Computed values

Crystal  Case  Functional  Remark  ²⁹Si A-tensor principal component of least magnitude [MHz]  ²⁹Si hyperfine parameter A_2 (principal values ordered by magnitude) [MHz]  ²⁹Si principal hyperfine coupling constant of largest magnitude [MHz]
4H-SiC  C_{i}–C_{Si} center, 4H polytype, charge -1, spin 1/2, on the quasi-cubic site of Si, about Cs symmetry, nucleus: Si with 4 C at 1.83 to 1.89 Å, 2.67 Å from the atom with the most spin, mean of 2 alike  HSE06  the isotropic part lacks core polarization  -54.9  -55.6  -67.5